First-principles data

| Formula | Symmetry | System | Functional | Remark | Result |
|---|---|---|---|---|---|
| NbW2MoS8 | P-6m2 | neutral W interstitial, 36-atom cell, from the pure elements | r2SCAN+SOC | doubtful: it includes the strain energy of another functional's geometry | formation energy 3.42 eV |
| hafnium ditelluride | P-3m1, no. 164 | sheet, 2L | PBE+D3(BJ) | - | theoretical band gap 0.00 eV |
| AlInO3 | R3c, no. 161 | - | SevenNet-l3i5 (machine-learned potential) | without LO-TO splitting | highest zone-center phonon 669 cm⁻¹ |
| CuAl4 | - | (001) film, about 12 Å thick ({311} on the underlying cubic axes), with Sn for the outermost Al | r2SCAN+D3(BJ) | doubtful | density of states within about 0.2 eV of the Fermi level 0.270 states/eV per atom |